## ZrSn3O in Pm-3m, cubic
r2SCAN results
compression modulus: 94 GPa

## LaRu12B6 in R-3m
PBEsol results
compression modulus: 268 GPa

## WLuN3 in R3c, rhombohedral
r2SCAN results
compression modulus: 183 GPa

## Ta4Mo3 in I4mm
PET-OMAD-S (machine-learned potential) results
compression modulus: 210 GPa

## HfAg2Rb2Te4 in C2/m, monoclinic
PET-OMat-S (machine-learned potential) results
compression modulus: 25 GPa

## Pb3PdPt2LaCa2 in Amm2, orthorhombic
PET-OMat-S (machine-learned potential) results
compression modulus: 65 GPa

## Co2TiGe in P42/mmc, tetragonal
PBEsol results
compression modulus: 192 GPa

## CuTlO2 in P-4m2
BEEF-vdW results
compression modulus: 69 GPa